DFT results

| Compound | Symmetry | System | Theory | Theoretical E_g [eV] |
|---|---|---|---|---|
| Ti2Pt2S6TeSe | Cm | on the lattice of Sn2Pt2S6TeSe | HSE06+D3(BJ) | 0.45 |